At the r²SCAN level, SnGa2Au6 (C2/m) shows a ρλ along the worst axis of 17.4 ×10⁻¹⁶ Ω m².
At the r²SCAN level, Rh5PdGa6 (Immm) shows a ρλ along the worst axis of 16.1 ×10⁻¹⁶ Ω m².
According to r²SCAN, Ag4TeF10 (I4/m) has a ρλ along the worst axis of 427 ×10⁻¹⁶ Ω m² and a current spin polarization of -100 %.
At the r²SCAN level, Al5Zn7Ca (Imm2) shows a ρλ along the worst axis of 19.5 ×10⁻¹⁶ Ω m².